With optB88-vdW, we obtain for Hf3Ru3GeSi2 in P-62m, #189 a density of states within about 0.2 eV of the Fermi level of 0.427 states/eV per atom.

With LDA (VWN), we obtain for CoNiGe2Si2 in R3m, #160 a density of states within about 0.2 eV of the Fermi level of 0.237 states/eV per atom.

Calculations on Nb2PtPd3 in Pmm2, #25 ((100) plane strained biaxially by +1.5%) with LAK yield a density of states within about 0.2 eV of the Fermi level of 0.586 states/eV per atom.

Calculations on Co4PtSi5 in P4/m, #83 with AM05 yield a density of states within about 0.2 eV of the Fermi level of 0.704 states/eV per atom, a spin polarisation near the Fermi level of -10.75 % and a largest spin moment on one atom of 0.246 μB.

Calculations on PtCo3Al4 in P4/mmm with HSE06 hybrid DFT yield a density of states within about 0.2 eV of the Fermi level of 0.130 states/eV per atom.

Calculations on CeIrAl4Ga2 in P4/mmm (on the lattice of CeIrAl4Si2) with PBEsol+SOC (remark: doubtful: the average over energy may be far from the value at the Fermi level itself, and can even change the other way) yield a density of states within about 0.2 eV of the Fermi level of 0.889 states/eV per atom.

With N12, we obtain for Ca2Ni6GaC in R-3m, #166 a density of states within about 0.2 eV of the Fermi level of 0.363 states/eV per atom.

Calculations on Ag3Ru4 in R-3m (-2% biaxial strain in the (0001) plane) with GGA-PBEsol yield a density of states within about 0.2 eV of the Fermi level of 0.970 states/eV per atom, an energy relative to the unstrained cell of 19.11 meV/atom and a mean in-plane stress, positive in tension of -11.08 GPa.